Simulation summary

HSE06-D3(BJ)//r2SCAN+rVV10 predicts that the reaction GaCl3(g) → GaCl2* + Cl* (dissociative adsorption; GaCl2 goes to the N rest atom and Cl to the Al adatom) at an adatom and the nearest rest atom (bare Al and bare N) on bare AlN(000-1)-2×2 surface with Al adatoms (in-plane supercell area 1.00 nm²) (remark: not checked against measurements) has a ΔE_ads before reaction (negative if bound) of -5.67 eV.
transition-state theory with Eckart tunneling on r2SCAN-D4//ωB97X-D3(BJ) gives the gas-phase reaction Ru(dmpd)2 + Si(NH2)4 → Ru(dmpd)(NH2) + Si(NH2)3(CH(C(CH2)(CH3))2) (second reactant: a molecular model of an amino group; surface modeled: silicon nitride; dmpd: 2,4-dimethylpentadienyl) (remark: not checked against measurements; another of the model's groups binds in the highest saddle, which may lie too low; a lower saddle may exist) a log10(k∞/cm³ molecule⁻¹ s⁻¹) at 100 °C of -42.7, a log10(k∞/cm³ molecule⁻¹ s⁻¹) at 200 °C of -37.1, a log10(k∞/cm³ molecule⁻¹ s⁻¹) at 300 °C of -33.5 and a log10(k∞/cm³ molecule⁻¹ s⁻¹) at 400 °C of -30.9.
HISS predicts that Cu on Si's site near the interface of pseudomorphic Si0.75Ge0.25 on Si(001) (2.0 Å into the Si0.75Ge0.25 from interface 1, at a site bonded to 4 Si, Fermi level at the VBM of Si0.75Ge0.25, against fcc Cu and Si) (remark: one site in one model; a hybrid's energy for a metal is a doubtful reference; not checked against measurements) has a defect formation energy E_f for q = +1 of 3.04 eV, a defect formation energy E_f for q = 0 of 3.03 eV, a defect formation energy E_f for q = -1 of 3.37 eV, a defect formation energy E_f for q = -2 of 4.23 eV and a defect formation energy E_f for q = -3 of 5.55 eV.
r2SCAN+rVV10 with HSE06 band edges gives the point defect Rh_{Mo} in 2H-MoSe2 a ZPL energy for electron capture by the +1 charge state of 0.88 eV, a relaxation energy for electron capture in charge state +1 of 0.07 eV and an emission FWHM at 300 K for electron capture in charge state +1 of 0.14 eV.
ωB97M-V/SMD//B3LYP-D4 with 12 explicit outer waters predicts that [Cr(C2H8NO)(OH)(H2O)4]3+ in water (octahedral, quartet, ligand bound by 1 alcohol OH, protonated at amine N and coordinated alcohol O; ligand, in any protonation state: ethanolamine) has a total IAO charge on the outer water molecules of 0.77 e.
r2SCAN + Landauer transport gives Ni at the Σ9 (221)[1-10] symmetric tilt grain boundary in fcc Rh (substituting for Rh, 1.15 solute atoms per nm²) (remark: this method missed its lab check on pure metals' clean boundaries; what a magnetic solute adds depends strongly on the functional; the functionals differ on the solute's moment; may not be converged) a specific resistance of the spin-up channel of 0.893 fΩ m² and a spin-down specific resistance of 0.836 fΩ m².
RPBE gives Cl diffusion along the Σ3 (112)[1-10] symmetric tilt grain boundary in bcc W (remark: the same calculation in r2SCAN missed its lab check; metastable, as the host can rebuild around the defect) a segregation energy, E_seg, with respect to the most stable bulk site in W (negative for attraction) of -0.76 eV.
HSE06 predicts that the point defect Pt_{i} in zinc blende GaAs (F-43m, #216) (ground-state structure at each charge state q) has a formation energy relative to the unstrained crystal at -1.5% hydrostatic volume strain, defect charge 0 of 116 meV, a formation energy relative to the unstrained crystal at +1.5% hydrostatic volume strain, defect charge 0 of -110 meV, a change in defect formation energy at -2% biaxial strain in the (001) plane, most favorable orientation, charge state 0 of 173 meV, a change in defect formation energy at +2% biaxial strain in the (001) plane, most favorable orientation, charge state 0 of -168 meV, a strain-induced shift in formation energy for the lowest-energy defect orientation, uniaxial stress along [110], -1% strain, q = 0 of 42 meV and a strain-induced shift in formation energy for the lowest-energy defect orientation, uniaxial stress along [110], +1% strain, q = 0 of -47 meV.
ωB97M-V//ωB97X-D3(BJ) predicts that the gas-phase protolysis CuI + (CH3)2NNH2 → Cu(CH3N(CH3)NH) + HI (remark: this method missed its lab check on transition metals' reaction enthalpies) has a ΔH_rxn at 298 K of 164.3 kJ mol⁻¹, a Gibbs free energy of reaction at 100 °C and 1 bar of 167.9 kJ mol⁻¹, a Gibbs free energy of reaction at 200 °C and 1 bar of 168.9 kJ mol⁻¹, a Gibbs free energy of reaction at 300 °C and 1 bar of 169.7 kJ mol⁻¹ and a Gibbs free energy of reaction at 400 °C and 1 bar of 170.5 kJ mol⁻¹.
DD-r2SCAN gives interstitial Pt in alpha-Al2O3 (R-3c) (net spin 1 μB at charge -1 and 0 μB at charge -2, in a metastable form at charge -1) (remark: one charge is never the lowest (negative U); one vibration describes it poorly; such values missed their lab check) a SHR in charge state -1, from the geometry of charge state -2 of 47, a 1D effective phonon energy ħΩ, charge -1, -1/-2 CCD of 35 meV, a SHR in charge state -2, from the geometry of charge state -1 of 54, a 1D effective phonon energy ħΩ, charge -2, -1/-2 CCD of 44 meV, an emission FWHM at 0 K for electron capture in charge state -1 of 0.63 eV and an emission linewidth at 0 K for hole capture by the -2 charge state of 0.53 eV.
HSE06 on r2SCAN geometries predicts that MgZnO2 (Pmc21) with W on 12.5% of the Mg sites (2.6×10²¹ cm⁻³) (ordered alloy, periodic array of neutral dopants, at the undoped r2SCAN lattice, no spin-orbit coupling) (remark: not checked against measurements) has a calculated forbidden energy gap of the dopant-free host of 3.845 eV.
PBEsol ΔSCF on r2SCAN+rVV10 geometries predicts that a Cl atom (bonded to Hf of the surface; accepting an H bond from O) of reacted HCl (split into Cl (on Hf) and H (on O)) on OH-terminated m-HfO2(001) (7.6 bridging OH nm⁻²) (surface coverage 0.95 nm⁻²) (remark: its lab check passed, but had no case like this; other products may be lower) has a Cl 2p3/2 core-level binding energy (CLBE, from the surface's pre-adsorption vacuum level, aligned to one measured peak) of 203.20 eV.
r2SCAN on HSE06 geometries predicts that the (Mg_{In}–Hf_{In}) defect complex in bixbyite In2O3 (Ia-3, #206) (charge +1, spin 1/2, on the In site with 6 O at a mean 2.18 Å and the In site with 6 O at a mean 2.19 Å, about C1 symmetry, nucleus: In with 6 O at 2.13 to 2.19 Å, 2.19 Å from the atom with the most spin) (remark: the isotropic part lacks core polarization) has a ¹¹⁵In isotropic hyperfine constant of -164 MHz and an axial hyperfine parameter b for indium-115 (with A∥ = a + 2b) of -3.80 MHz.
RPBE + transition-state theory with a kT/h prefactor predicts that an O vacancy near the SiO2/GaN interface, polar faces of GaN (3.0 Å into the amorphous SiO2 from interface 1, the Ga face, (0001), of GaN against SiO2, total charge 0, reaction: Si-Si + H2O → Si-OH + H-Si) (remark: one path at one site in one model; may include a change elsewhere in the stack; not checked against measurements) has a log10 of the forward rate constant (s⁻¹) from the ZPE-corrected barrier at 125 °C of 2.5, a log10 of the forward rate constant (s⁻¹) from the ZPE-corrected barrier at 400 °C of 7.0, a log10 kr (s⁻¹, ZPE-corrected, T = 125 °C) of -9.1 and a log10 kr (s⁻¹, ZPE-corrected, T = 400 °C) of 0.1.
HSE06 gives In on Ga's site next to Li on Ga's site in wurtzite GaN (P63mc) (charge -1, spin 1/2, about Cs symmetry, nucleus: Ga with 4 N at 1.93 to 1.97 Å, 1.94 Å from the atom with the most spin) (remark: the isotropic part lacks core polarization) an isotropic hyperfine parameter a(⁶⁹Ga) of -91.6 MHz and an axial hyperfine coupling constant b of ⁶⁹Ga (with A∥ = a + 2b) of -0.39 MHz.
PBEsol on r2SCAN geometries gives the point defect Pd_{i} in ZrC (Fm-3m, #225) (remark: not checked against measurements; it pushes an atom of C off its site) a dissolution energy of Pd, referenced to bulk Pd of 5.74 eV.
r2SCAN+rVV10 gives a bilayer of BiTeCl (Cl-Bi-Te from the bottom) on BiTeCl (Te-Bi-Cl from the bottom) sliding from AbC AcB to AbC BaC stacking (sites lettered from the bottom, anions in capitals) (remark: this method missed its lab check) a domain wall width w_shear (FK model) of 2.65 nm.
DD-PBE0 on HSE06 geometries predicts that Hf on Y's site next to a vacancy of Y in cubic Y2O3 (Ia-3) (charge -1, spin 1/2, on the Y site with 6 O at a mean 2.28 Å and the Y site with 6 O at a mean 2.28 Å, about C1 symmetry) (remark: this charge is never the stable one) has a total spin-up minus spin-down population of the Hf atoms of 0.00 electrons, a total spin-up minus spin-down population of the O atoms of 1.02 electrons and a total spin-up minus spin-down population of the Y atoms of -0.02 electrons.
ωB97X-D3(BJ) predicts that the gas-phase reaction WBr4I + HI → WBr3I2 + HBr has an entropy change from separated reactants to the transition state on the doublet potential energy surface at 298 K and 1 bar of -158.3 J/(mol K) and a ΔE_ZPE (doublet TS minus separated reactants) of -2.9 kJ mol⁻¹.
r2SCAN ΔSCF on r2SCAN+rVV10 geometries gives a C atom (in C5H7O; bonded to 3 H and C; one of 2 alike) of reacted acetylacetone (enol) (split into C5H7O (on Ta) and OH (on Ta)) on clean c-TaN(100) with a distorted structure (surface coverage 0.65 nm⁻²) (remark: not checked against measurements; the thin slab distorts; the surface is metastable, as it has a lower form; the slab is probably too thin, so it may be 0.4 eV off; other products may be lower) a core-level C 1s binding-energy shift (relative to C bonded to 3 H and C in gaseous Hacac, a mean over 2 such atoms, after adding the adsorbate-free surface's work function) of -2.97 eV, an initial-state part of the C 1s shift (relative to C bonded to 3 H and C in gaseous Hacac, a mean over 2 such atoms, after adding the adsorbate-free surface's work function) of -0.36 eV and a final-state (screening) part of the C 1s shift (relative to C bonded to 3 H and C in gaseous Hacac, a mean over 2 such atoms, after adding the adsorbate-free surface's work function) of -2.61 eV.
PBE0-D3(BJ)//ωB97X-D3(BJ) predicts that the oxidative addition reaction RuH2(PF3)3 + CH3CH2I → RuH2(C2H5)I(PF3)3 in the gas phase (remark: the same calculation in ωB97M-V missed its lab check on transition metals' reaction enthalpies; a species has a lower, rearranged form) has a ΔH_rxn at 298 K of -54.3 kJ mol⁻¹.
r2SCAN gives a Zn atom (bonded to 5 O; to 4 O without the defect; 3.97 Å from the defect) at an O vacancy (charge 0; the missing O was bonded to 1 In and 3 Zn; nearest metals In at 1.7 Å, Zn at 1.8 Å, Zn at 2.1 Å, Zn at 2.5 Å and In at 3.3 Å) in amorphous In-Zn oxide (In:Zn = 1:3) (remark: not checked against measurements; a learned potential made the glass; it may ionize in a larger cell; with the core hole its sign may differ) an initial-state Zn 1s core-level binding energy shift relative to the Zn average in the defect-free film of -0.16 eV and an initial-state chemical shift of the Zn 1s XPS binding energy from the same atom's defect-free value of 0.02 eV.
HSE06 gives the (S_{O}–C_{Si}) defect complex in α-quartz SiO2 (P3221, #154) (ground-state structure at each charge state q) (remark: the supercell may bias an open shell's anisotropy; it may have changed its form; not checked against measurements) a formation energy at +2% (001) biaxial strain relative to the unstrained crystal, charge state +1, Fermi level at the valence band maximum of 45 meV.
r2SCAN+rVV10 on rescaled r2SCAN geometries predicts that O trapped at a vacancy of Nb in NbSi2 (P6222) (remark: not checked against measurements) has a log₁₀ cv for 50% O trapping at 100 °C (cv in vacancies per host atom) of -22.5, a log₁₀ cv for 50% O trapping at 400 °C (cv in vacancies per host atom) of -12.8 and a log₁₀ cv for 50% O trapping at 800 °C (cv in vacancies per host atom) of -8.3.
transition-state theory with Eckart tunneling on r2SCAN-D4//ωB97X-D3(BJ) (ωB97X-V for some structures) predicts that the gas-phase ligand-exchange reaction RuCl2(CO)3 + Al(CH3)3 → Ru(CH3)Cl(CO)3 + Al(CH3)2Cl (remark: not checked against measurements; in ωB97M-V at 300 °C it's limited by collisions, so only an upper bound; overstated, as the saddle lies below the reactants; the pair may be trapped as a complex) has a log10(k∞/cm³ molecule⁻¹ s⁻¹) at 100 °C of -9.5, a log10(k∞/cm³ molecule⁻¹ s⁻¹) at 200 °C of -9.5, a log10(k∞/cm³ molecule⁻¹ s⁻¹) at 300 °C of -9.5 and a log10(k∞/cm³ molecule⁻¹ s⁻¹) at 400 °C of -9.7.
r2SCAN predicts that the (Nb_{Mo}–Cl_{S}) defect complex in 2H-MoS2 (2H polytype, at the measured lattice, charge 0, atom: Nb with 5 S at 2.43 to 2.44 Å and 1 Cl at 2.50 Å, part of the defect) has a ground-state partial charge on niobium from Bader analysis of 1.63 e.
RPBE gives a C dangling bond backed by three Si near the nitrided SiO2/4H-SiC interface on the polar faces (0.9 Å into the 4H-SiC from interface 2, the C face, (000-1), of 4H-SiC against nitrided SiO2, total charge 0, reaction: C-H + H′2 → C-H′ + HH′) (remark: one path at one site in one model; the same calculation in HSE06 missed its lab check) an activation barrier in the forward direction of 2.33 eV, a reverse activation energy of 2.33 eV and a reaction energy of 0.00 eV.
r2SCAN+rVV10//rev-vdW-DF2 gives Al(CH3)3Cl* → Al(CH3)3* + Cl* on Ni(111) (remark: this method puts whole depositions too far uphill; a bond is so stretched that an adsorbate may be little more than its pieces) a reaction energy relative to isolated adsorbed species, without coadsorbate interactions of -0.05 eV.
HSE06 gives the point defect Ag_{i} in MgZn7Se8 (F-43m, #216) (ordered alloy, elemental reference states for all atomic chemical potentials) (remark: a lower state may be missing; not checked against measurements) a defect formation energy at mid-gap of 1.45 eV, an equilibrium charge state for a mid-gap Fermi level of 1 e and a defect formation energy of the +1 charge state for EF at the valence band edge of 0.20 eV.
ωB97M-V/C-PCM//B3LYP-D4 predicts that the aqueous cleavage of the Si-O bond of Si(OH)2-O in the ring Si(OH)2O(SiH2O)4 (a cluster model of SiO2) by water (helped by NH3) (3 further explicit waters, etchant at 1 mol/L, associative path) (remark: this method missed its lab check; the change with temperature is unreliable) has a log10 of the Eyring rate constant per bond (s⁻¹) at 80 °C and 1 M etchant of 2.2.
r2SCAN predicts that interstitial O near the interface of amorphous HfO2 on amorphous In2O3 (3.1 Å into the amorphous HfO2 from interface 1, bonded to 3 Hf at charge 0, bonded to 3 Hf at charge -2) (remark: one site in one model; a metastable level in HSE06; includes a wider rearrangement of the stack; the defect moves or rebonds away from this site; not converged with the cell's size; its depth differs with its charge; the same calculation in HSE06 missed its lab check) has an ε(-1/-2) − E_VBM, a-In2O3 of 0.13 eV.
r2SCAN with HSE06 band edges gives Ag on Ta's site in Ta3N5 (Cmcm) (on the 8f site with 6 N neighbours at a mean 2.09 Å) an upper limit of the stable charge-state range of 4 e and a lowest stable charge state of -4 e.